At the r2SCAN+U fit to orders, Monte Carlo level, SrCrF₄ (I4/mcm) shows a Curie temperature from energy mapping of 5.0 K.